[r²SCAN] SrCa4Pd5 (P4/mmm): principal EFG component Vzz at the Sr site = -3.14 ×10²¹ V/m², EFG asymmetry (Sr) = 0.00, magnitude of the Sr quadrupole coupling constant = 23.1 MHz, highest pure quadrupole resonance frequency of strontium = 3.85 MHz
[r2SCAN+rVV10 shifted to the HSE06 gap] C16H20Cl2N4O4 (C2): refractive index at 589 nm for light polarized along a = 1.57, index of refraction along b at a wavelength of 589 nm = 1.83, n(589 nm, E ⊥ ab) = 1.98
[r2SCAN+rVV10] K2Y2HfSe6 (C2/m): distance between the nearest hafnium and selenium atoms = 2.70 Å, distance between the nearest yttrium and selenium atoms = 2.85 Å, distance between the nearest potassium and selenium atoms = 3.25 Å
[r2SCAN+rVV10] CsAuNpS3 (Cmcm): hole eff. mass (a direction) = 1.2 m0, m*h,∥c = 1.7 m0, hole effective mass along b = 17 m0